Simulation summary

crystal, space group, system, method, remark, result
"hydroxylated monoclinic HfO2(-111) surface (2.3 terminal OH/nm², 2.3 bridging OH/nm²)", -, "surface Hf atom (bonded to 6 O, and to N of the adsorbate; 1.8 Å below the adsorbate-free surface's top heavy atom) beside intact adsorbed 1,2,4-triazole, coverage 0.76 per nm²", r2SCAN on r2SCAN+rVV10 geometries, -, "Bader charge of Hf (ground state) 2.66 e; Bader charge of Hf (with the core hole, counting its charge) 2.80 e"
amorphous SiCN:H dielectric whose H atomic fraction is 21% (represented by Si46N32C26H28), -, "one H2 molecule, at one cell's bottleneck, in a ring of 6 Si, 4 C and 2 N atoms, centred 1.34 Å from the nearest atom of the undisturbed glass, closest contact H to H 1.66 Å", transition-state theory on r2SCAN+rVV10, "not checked against measurements; the glass is a bond-switching model; for the intact gas, which may also react with the glass; uncertain by an order of magnitude or more; a real film may be far more permeable", "log10 of the permeability in mol/(m s Pa) (that cell's, dilute gas, 25 °C) -44.0; log10 of the permeability in mol/(m s Pa) (that cell's, dilute gas, 200 °C) -32.8; log10 of the permeability in mol/(m s Pa) (that cell's, dilute gas, 400 °C) -27.1"
O vacancy with added 2 H near the interface of amorphous Al2O3 on β-Ga2O3(-201), -, 1.1 Å into the amorphous Al2O3 from interface 1, TASK, one site in one model; shallow levels aren't counted; the passivant doesn't stay bonded at the defect; a nearby site is lower; a lower state of another sort isn't counted; includes a wider rearrangement of the stack; its depth differs with its charge, stable charge with the Fermi level at the VBM of β-Ga2O3 4 e; stable charge with the Fermi level at the CBM of β-Ga2O3 2 e
"Cl-Si(100) surface (2×1, 1 Cl on each dimer atom)", -, "etch step (*Si)2SiCl2 + HF(g) → (*Si)SiCl2F + *SiH (HF breaking the Si-Si back bond; once the site has reacted with 1 Cl2), 1.18 nm² cell", transition-state theory on rev-vdW-DF2//r2SCAN+rVV10, r2SCAN+rVV10 missed its lab check on barriers; includes the strain of a crowded layer, "log10 of the rate of crossing the barrier in s⁻¹ (from the gas at 1 Torr, per free site, 25 °C) -13.6; log10 of the rate of crossing the barrier in s⁻¹ (from the gas at 1 Torr, per free site, 250 °C) -6.7; log10 of the rate of crossing the barrier in s⁻¹ (from the gas at 1 Torr, per free site, 600 °C) -3.0; log10 of the rate constant of crossing the barrier in s⁻¹ (from the adsorbed state, 25 °C) -6.8"
a-SiO2 with an OH site density of 4.1 sites/nm², -, "tricarbonyl(trimethylenemethane)ruthenium adsorbed on a full inhibitor layer of butyl(dimethylamino)dimethylsilane (bound by SiMe2(nBu)(NMe2) + H* → SiC6H15* + C2H7N; 2.1 per nm²), less one molecule per cell,, 1.45 nm² cell, gas at 10 Pa", transition-state theory on r2SCAN+rVV10, not checked against measurements; one patch of a glass that a learned potential made; the slab has a lower form; with estimated vibrations, "log10 of the equilibrium fractional coverage by the intact molecule, ignoring reactions (250 °C) -7.9"
an isolated pair of neutral La and Os atoms, -, "lowest electronic state found, relative to the separate atoms", scalar-relativistic ωB97M-V, "not checked against measurements; lacks spin-orbit coupling, which matters here", interaction energy (1.8 Å apart) -0.572 eV; interaction energy (2 Å apart) -3.778 eV
zinc-blende InAs, F-43m, "Al on In's site, neutral", DFT (r2SCAN), -, distance from Al to As (the 4 nearest As) 2.49 Å
reaction RhCp(CO)2* + H* → Rh(CO)2* + CpH* on Rh(111) precovered with 12.7 H per nm², -, 1.57 nm² cell, harmonic transition-state theory on r2SCAN+rVV10//rev-vdW-DF2, "the same calculation in rev-vdW-DF2 missed its lab check on clean surfaces' barriers; the barrier may be too high, as the path starts above the reactants' lowest state; no saddle was found on the path; the slab's lower magnetic state isn't used; may be too fast, as any rise to the separated fragments isn't counted", "log10 of the forward rate constant in s⁻¹ (200 °C, per site at unit coverages) -14.9; log10 of the forward rate constant in s⁻¹ (300 °C, per site at unit coverages) -9.6; log10 of the forward rate constant in s⁻¹ (400 °C, per site at unit coverages) -5.8"
rutile TiO2 with 2 Y for Ti and 1 O vacancy in 8 formula units, -, "lowest arrangement found, (110) film at 0% biaxial strain, space group Imm2, the ideal rutile cell's axes a ≤ b, single domain at 0 K and fixed strain", r2SCAN+rVV10 with PBEsol's Born charges and ε∞, this method missed its lab check; for one orientation of the dopants; undoped rutile TiO2 comes out much too soft, mean static permittivity 34.4; static permittivity normal to the film 13.6; static permittivity along a 29.3; static permittivity along b 29.3; static permittivity along c 44.5
gaseous CoCl2(PMe3), -, name: dichloro(trimethylphosphine)cobalt, r2SCAN-D4//ωB97X-D3(BJ), "the doublet is spin-contaminated, so the true gap may differ much", electronic energy of the doublet relative to the quartet 0.11 eV
adsorbed SiH3CH3 on Ni/Si-terminated NiSi(111), -, -, optB88-vdW//rev-vdW-DF2, the same calculation in rev-vdW-DF2 missed its lab check on binding energies, harmonic free energy of adsorption at 10 Pa (200 °C) 0.62 eV; harmonic free energy of adsorption at 10 Pa (300 °C) 0.83 eV; harmonic free energy of adsorption at 10 Pa (400 °C) 1.04 eV
gas-phase ion-pair dissociation e⁻ + GeO2 → GeO⁺ + O⁻ + e⁻, -, -, CCSD(T)//ωB97X-D3(BJ), not checked against measurements, thermochemical threshold energy at 0 K 12.64 eV
Si0.5Ge0.5(100)-(2×1) with its dimer atoms each bearing one H, -, "etch step H2O2(g) → H2O (near the surface, with no covalent bond to it) + O (on the site's own Ge and its neighbour Si), with the surface's Ge-Si (the named bond) parted (the first reaction of H2O2 near the Ge-Si dimer bond of (*Si)2(*SiH)GeH), at a site where one Si atom starts bonded to H at 1.49, Ge at 2.38, Ge at 2.39, Ge at 2.44 Å, 1.22 nm² cell", transition-state theory on RPBE//r2SCAN+rVV10, r2SCAN+rVV10 missed its lab check on barriers; another bond may react more easily; one random arrangement of the alloy, "log10 of the rate of crossing the barrier in s⁻¹ (from the gas at 1 Torr, per free site, 25 °C) -10.5; log10 of the rate of crossing the barrier in s⁻¹ (from the gas at 1 Torr, per free site, 250 °C) -5.0; log10 of the rate of crossing the barrier in s⁻¹ (from the gas at 1 Torr, per free site, 600 °C) -1.8"
ScCuSi, No. 62, "r2SCAN structure, axes b < a < c", PBEsol + Boltzmann transport with a constant mean free path, the same calculation in r2SCAN missed its lab check, ordinary weak-field Hall coefficient at 295 K (negative if electron-like) (field along a) 3.89 ×10⁻¹⁰ m³/C; ordinary weak-field Hall coefficient at 295 K (negative if electron-like) (field along b) -1.75 ×10⁻¹⁰ m³/C; ordinary weak-field Hall coefficient at 295 K (negative if electron-like) (field along c) 12.0 ×10⁻¹⁰ m³/C; ordinary weak-field Hall coefficient at 295 K (negative if electron-like) (averaged over directions) 4.70 ×10⁻¹⁰ m³/C
a-InGaZnO4 obtained at a quenching rate of 3 K ps⁻¹, -, "O atom (bonded to 1 Ga and 3 Zn; 3.37 Å from the defect) at an O vacancy (charge 0; the missing O was bonded to 1 In, 1 Ga and 2 Zn; nearest metals Ga at 1.7 Å, Zn at 1.7 Å, In at 2.6 Å, Zn at 2.8 Å and Ga at 3.7 Å)", DFT (r2SCAN), "such values missed their lab check; a learned potential made the glass; the sign means little, as η is near 1", quadrupole coupling C_Q of ¹⁷O -1.96 MHz; field-gradient asymmetry η 0.92
HfZrO4, No. 7, "V_O–C_O pair, polar orthorhombic phase, Hf and Zr in alternate (001) planes, charge 0, on the O site with 2 Zr at 2.03 to 2.16 Å and 1 Hf at 2.13 Å and the O site with 2 Zr at 2.04 to 2.16 Å and 1 Hf at 2.13 Å", DFT (r2SCAN), such values missed their lab check, initial-state O 1s binding-energy shift from the perfect crystal (one atom 3.2 Å from the defect's centre) 0.09 eV; initial-state O 1s binding-energy shift from the perfect crystal (one atom 3.3 Å from the defect's centre) 0.31 eV; initial-state O 1s binding-energy shift from the perfect crystal (one atom 3.5 Å from the defect's centre) 0.14 eV; initial-state O 1s binding-energy shift from the perfect crystal (one atom 3.7 Å from the defect's centre) 0.04 eV; initial-state O 1s binding-energy shift from the perfect crystal (one atom 3.8 Å from the defect's centre) 0.31 eV; initial-state O 1s binding-energy shift from the perfect crystal (one atom 5.2 Å from the defect's centre) 0.30 eV
AlCl3 adsorbed on a free monolayer of h-BN, -, "coverage 0.74 per nm², intact", RPA+rSE@PBEsol//r2SCAN+rVV10, "not checked against measurements; counts from the monomer, though the vapour can be largely dimers", adsorption energy (negative if bound) -0.79 eV
monocation [Fe(H2P2O7)(H2O)4]⁺ in water solution, -, "octahedral, sextet, ligand bound by 2 phosphoryl O, protonated at phosphoryl O ×2; ligand, in any protonation state: pyrophosphate", B3LYP-D4/C-PCM with no outer waters, -, highest harmonic wavenumber 3804 cm-1
gas-phase dissociative electron attachment e⁻ + TaCl3(OtBu) → TaCl3 + OtBu⁻, -, -, ωB97M-V//ωB97X-D3(BJ), not checked against measurements; a ground state's spin is unsure; spin-contaminated, thermochemical threshold energy at 0 K 2.84 eV
lone Ga atom on a substrate-free pristine 1T-PtSe2 single layer, -, -, RPBE on r2SCAN+rVV10 geometries, not checked against measurements, barrier to pass through the sheet from its deepest site 2.41 eV
Cl on O's site in amorphous In2O3, -, "charge +1, as a chloride ion, with Cl bonded to In at 2.50 Å, In at 2.52 Å, In at 2.84 Å", DFT (r2SCAN), a learned potential made the glass, "highest harmonic wavenumber of the defect's atoms, with the host held 286 cm-1; Bader charge of that Cl -0.65 e"
gas-phase oxidative addition of NH3 to RhH(CO)3 to form RhH2(NH2)(CO)3, -, -, ωB97M-V//ωB97X-D3(BJ), this method missed its lab check on transition metals' reaction enthalpies, reaction enthalpy at 298 K 89.0 kJ/mol; Gibbs energy of reaction at 100 °C and 1 bar 140.6 kJ/mol; Gibbs energy of reaction at 200 °C and 1 bar 154.8 kJ/mol; Gibbs energy of reaction at 300 °C and 1 bar 168.8 kJ/mol; Gibbs energy of reaction at 400 °C and 1 bar 182.7 kJ/mol
an isolated pair of neutral Ag and La atoms, -, "lowest electronic state found, relative to the separate atoms", scalar-relativistic ωB97M-V, not checked against measurements, interaction energy (2.4 Å apart) -0.528 eV
gaseous OsF, -, name: osmium monofluoride, r2SCAN-D4//ωB97X-D3(BJ), not checked against measurements, anion vertical detachment energy 2.14 eV
Si–O bond cleavage in SiF3-OSiH3 (a cluster model of SiO2) by H2PO4⁻ in aqueous solution, -, "3 further explicit waters, etchant at 1 mol/L, associative path", ωB97M-V/C-PCM//B3LYP-D4, "this method missed its lab check; in ωB97M-V/SMD it lies below a neighboring minimum, so is no barrier from that side", "Gibbs energy of the fourth transition state relative to the separated reactants (H transfer, 25 °C) -11.9 kJ/mol"
"In-Ga-Zn oxide (amorphous, 5:1:3 metal atomic ratio)", -, "O atom (bonded to 4 In; to 3 In without the defect; 3.79 Å from the defect) at an O vacancy holding one H (charge -1; as H on metal; the missing O was bonded to 3 In and 1 Zn; nearest metals In at 1.7 Å, Zn at 2.1 Å, In at 2.5 Å, In at 2.6 Å and In at 3.4 Å)", DFT (r2SCAN), "not checked against measurements; a learned potential made the glass; it may ionize in a larger cell; metals trap two of the electrons, and in HSE06 such forms are almost never as stable as charge +1; without the cell's charged background, about 0.2 eV higher per unit of positive charge; with the core hole its sign may differ", initial-state O 1s binding-energy shift (relative to its element's mean in the defect-free film) 0.38 eV; initial-state O 1s binding-energy shift (relative to the same atom without the defect) 0.40 eV
clean tungsten (110) surface, -, "ordered monolayer of the phosphonic acid C6H6F9O3P (R-PO(OH)2 → RPO3H* + ½ H2, R = 1H,1H,2H,2H-perfluorohexyl), 3.54 molecules per nm², 1 per cell", rev-vdW-DF2, this kind of calculation missed its lab check, "monolayer thickness (from the uncoated surface's top atom to the molecules', not counting H) 10.8 Å"
beta-Si3N4, P63/m, "As on Si's site, charge 0, spin 1/2, about Cs symmetry, nucleus: As with 4 N at 1.84 to 1.93 Å, part of the defect and with the most spin", r2SCAN on HSE06 geometries, this charge is never the stable one; the isotropic part lacks core polarization; in a test radical the isotropic part was over 25% off the all-electron value, isotropic ⁷⁵As hyperfine coupling a 4964 MHz; axial ⁷⁵As hyperfine coupling b (A∥ = a + 2b) 52.3 MHz
amorphous In-Ga-Zn oxide (In:Ga:Zn = 2:1:2), -, "H atom (neighbours In at 1.81 Å (which has 5 O), In at 2.00 Å (5 O); nearest O at 2.43 and 2.63 Å) at interstitial H (charge -1; as H on metal; nearest metals In at 1.8 Å, In at 2.0 Å, In at 3.0 Å, Ga at 3.0 Å and Zn at 3.2 Å)", LAK on r2SCAN geometries, "such values missed their lab check, which had only other elements; a learned potential made the glass; usually not the lowest form at this charge", quadrupole coupling C_Q of ²H 0.044 MHz; field-gradient asymmetry η 0.70
"InGaZnO4:Ti (R3m, 11.1% substitution on the In site, [Ti] = 1.4×10²¹ cm⁻³)", -, "crystal with Ga and Zn in separate layers, periodic array of neutral dopants, at the undoped r2SCAN lattice, no spin-orbit coupling", TASK on r2SCAN geometries, "not checked against measurements; dopant states pin the Fermi level, so the carrier count is an estimate", Fermi level above the conduction band edge (undoped host with as many electrons in rigid bands) 0.564 eV; density of states at the Fermi level (undoped host with as many electrons in rigid bands) 9.9e+20 per eV per cm³
perovskite SrTiO3 with 1 Y for Ti and 1 F for O in 8 formula units, -, "lowest arrangement found, stress-free, space group P1, pseudocubic axes a ≤ b ≤ c", PBEsol on r2SCAN+rVV10 geometries, not checked against measurements, mean Born effective charge of Y along a 4.98 e; mean Born effective charge of Y along b 5.00 e; mean Born effective charge of Y along c 3.91 e; mean Born effective charge of O along a -2.96 e; mean Born effective charge of O along b -2.92 e; mean Born effective charge of O along c -2.73 e
Rh(NH2)⁻ formation by electron attachment to gas-phase RhF(NH2) with loss of a neutral fluorine atom, -, -, ωB97M-V//ωB97X-D3(BJ), not checked against measurements; a ground state's spin is unsure; spin-contaminated, thermochemical threshold energy at 0 K 3.50 eV